DFT results

Be on Ga's site next to In on Ga's site in beta-Ga2O3 [C2/m] was studied in DFT-r2SCAN, where its E(d = 4.47 Å) − E(nearest pair) for q = -1 (lowest found) equals 0.09 eV.
In_Zn–F_O in wurtzite zinc oxide [P6_3mc, hexagonal] was studied in DFT-r2SCAN, where its E(d = 3.23 Å) − E(nearest pair) for q = +2 (lowest found) equals -0.28 eV, its E(d = 3.79 Å) − E(nearest pair) for q = +2 (lowest found) equals -0.35 eV and its E(d = 4.57 Å) − E(nearest pair) for q = +2 (lowest found) equals -0.39 eV.
S on C's site next to Si on C's site in C [Fd-3m] was studied in DFT-r2SCAN, where its E(d = 2.52 Å) − E(nearest pair) for q = +2 (lowest found) equals -0.68 eV, its E(d = 2.95 Å) − E(nearest pair) for q = +2 (lowest found) equals -0.61 eV and its E(d = 3.56 Å) − E(nearest pair) for q = +2 (lowest found) equals -0.54 eV.
Y_Hf–Ti_Hf in monoclinic hafnium oxide was studied in DFT-r2SCAN, where its E(d = 4.54 Å) − E(nearest pair) for q = -1 (lowest found) equals 0.15 eV.
Within DFT-r2SCAN, As on Ga's site next to Mg on Ga's site in zinc-blende GaAs [F-43m] is found to have an E(d = 5.67 Å) − E(nearest pair) for q = +1 (lowest found) of 0.14 eV.
P_Si–N_C in 4H-silicon carbide was studied in DFT-r2SCAN, where its E(d = 3.61 Å) − E(nearest pair) for q = +2 (lowest found) equals -0.73 eV.
Within DFT-r2SCAN, Sb on Ge's site next to Sb on Ge's site in diamond-cubic Ge [Fd-3m] is found to have an E(d = 4.01 Å) − E(nearest pair) for q = +2 (lowest found) of -0.18 eV, an E(d = 4.71 Å) − E(nearest pair) for q = +2 (lowest found) of -0.23 eV and an E(d = 5.68 Å) − E(nearest pair) for q = +2 (lowest found) of -0.25 eV.
Sn_Ga–P_N in wurtzite gallium nitride [P6_3mc, hexagonal] was studied in DFT-r2SCAN, where its E(d = 3.23 Å) − E(nearest pair) for q = +1 (lowest found) equals -0.35 eV, its E(d = 3.73 Å) − E(nearest pair) for q = +1 (lowest found) equals -0.22 eV, its E(d = 3.74 Å) − E(nearest pair) for q = +1 (lowest found) equals -0.19 eV and its E(d = 4.54 Å) − E(nearest pair) for q = +1 (lowest found) equals -0.09 eV.
As_Si–As_Si in diamond cubic silicon was studied in DFT-r2SCAN, where its E(d = 3.85 Å) − E(nearest pair) for q = +2 (lowest found) equals -0.39 eV, its E(d = 4.52 Å) − E(nearest pair) for q = +2 (lowest found) equals -0.44 eV and its E(d = 5.45 Å) − E(nearest pair) for q = +2 (lowest found) equals -0.48 eV.
Within DFT-r2SCAN, Ga on Al's site next to Zr on Al's site in wurtzite AlN [P63mc] is found to have an E(d = 4.37 Å) − E(nearest pair) for q = +1 (lowest found) of 0.00 eV.
Hf_Zr–Ge_Zr in baddeleyite (zirconia) was studied in DFT-r2SCAN, where its E(d = 4.56 Å) − E(nearest pair) for q = 0 (lowest found) equals 0.01 eV.
Within DFT-r2SCAN, Mg on Sc's site next to N on O's site in cubic Sc2O3 [Ia-3] is found to have an E(d = 3.87 Å) − E(nearest pair) for q = -2 (lowest found) of -0.36 eV, an E(d = 4.0 Å) − E(nearest pair) for q = -2 (lowest found) of -0.34 eV and an E(d = 4.41 Å) − E(nearest pair) for q = -2 (lowest found) of -0.35 eV.